Simulation summary

Q: What does PET-OMat-S (machine-learned potential) give for CsKNa2Se2 (P4mm) (remark: without LO-TO splitting)?
A: The top zone-centre optical mode is 190 1/cm.

Q: What does PBEsol give for Fe₄NbPd (F4̄3m, No. 216) (remark: without LO-TO splitting)?
A: The top zone-centre optical mode is 372 1/cm.

Q: What does PBEsol give for CoMoN₂ (P6₃/mmc, No. 194) (on the lattice of CdMoN2) (remark: without LO-TO splitting)?
A: The top zone-centre optical mode is 533 1/cm.

Q: What does r2SCAN give for Na₂S₄SbY (P2/m, No. 10) (remark: without LO-TO splitting)?
A: The top zone-centre optical mode is 278 1/cm.

Q: What does HSE06 give for AsAuPb (P3m1, No. 156) (on the lattice of AuSnAs) (remark: without LO-TO splitting)?
A: The top zone-centre optical mode is 177 1/cm.

Q: What does HISS give for SSc₄ (R3̄m, No. 166) (remark: without LO-TO splitting)?
A: The top zone-centre optical mode is 336 1/cm.

Task: estimate the r2SCAN result for Cd₂MgTe₃ (Cmc2₁, No. 36) (-0.75% uniaxial strain along [001]) (remark: without LO-TO splitting).
Answer: top zone-centre optical mode 250 1/cm

Q: What does PET-OMat-S (machine-learned potential) give for Cd₃Mn₃S₂Se₄ (P3̄m1, No. 164) (remark: not the ground state; without LO-TO splitting)?
A: The top zone-centre optical mode is 233 1/cm.

Task: estimate the r2SCAN result for hexagonal BaBr₂ (+1.5% uniaxial strain along [1-100]) (remark: without LO-TO splitting).
Answer: top zone-centre optical mode 138 1/cm

Q: What does HSE06 give for AgInLaSr (P4mm, No. 99) (remark: without LO-TO splitting)?
A: The top zone-centre optical mode is 113 1/cm.

Q: What does PET-OMat-S (machine-learned potential) give for ordered MnIn₀.₅Ga₀.₅ (P4/mmm, No. 123) (remark: without LO-TO splitting)?
A: The top zone-centre optical mode is 227 1/cm.

Q: What does optB88-vdW give for BiI₆InRb₂ (R3, No. 146) (at 4 GPa) (remark: without LO-TO splitting)?
A: The top zone-centre optical mode is 134 1/cm.

Q: What does rVV10 give for GeTe₂ (I4/mmm, No. 139) (on the lattice of SnTe2) (remark: without LO-TO splitting)?
A: The top zone-centre optical mode is 166 1/cm.

Task: estimate the PET-OMAD-S (machine-learned potential) result for BaCaAuGa (R3m) (remark: without LO-TO splitting).
Answer: top zone-centre optical mode 181 1/cm

Q: What does r2SCAN give for CdMg₂S₂Se₄Zn₃ (P1, No. 1) (-4.5% biaxial strain in the (100) plane) (remark: without LO-TO splitting)?
A: The top zone-centre optical mode is 385 1/cm.

Q: What does r2SCAN give for Ga7P3As2Sb2 (R3m) (remark: without LO-TO splitting)?
A: The top zone-centre optical mode is 367 1/cm.

Q: What does r²SCAN+D3(BJ)-ATM give for Cl₄Cs₂O₂Os (C2/m, No. 12) (remark: without LO-TO splitting)?
A: The top zone-centre optical mode is 946 1/cm.

Q: What does PBEsol give for ZnCdO2 (P4/mmm) (+1.2% uniaxial strain along [001]) (remark: without LO-TO splitting)?
A: The top zone-centre optical mode is 448 1/cm.

Task: estimate the r2SCAN result for Se₃SiTl₂ (P1̄, No. 2) (-1.6% biaxial strain in the (001) plane) (remark: without LO-TO splitting).
Answer: top zone-centre optical mode 456 1/cm

Q: What does PET-OMAD-S (machine-learned potential) give for Au₂Cu₃Sn (C2/m, No. 12) (-3% biaxial strain in the (010) plane, other dimensions held) (remark: without LO-TO splitting)?
A: The top zone-centre optical mode is 214 1/cm.

Task: estimate the PBEsol result for CsKBe2Br6 (Cm) (+1.5% biaxial strain in the (100) plane) (remark: without LO-TO splitting).
Answer: top zone-centre optical mode 539 1/cm

Task: estimate the r2SCAN result for Pt₂RhSc (P4/mmm, No. 123) (-2% uniaxial strain along [100]) (remark: without LO-TO splitting).
Answer: top zone-centre optical mode 241 1/cm

Q: What does LDA give for half-Heusler AuMgSn (F4̄3m, No. 216) (remark: without LO-TO splitting)?
A: The top zone-centre optical mode is 215 1/cm.

Task: estimate the PET-OMAD-S (machine-learned potential) result for Ag₂HgSSe₃Sn (Cm, No. 8) (remark: without LO-TO splitting).
Answer: top zone-centre optical mode 305 1/cm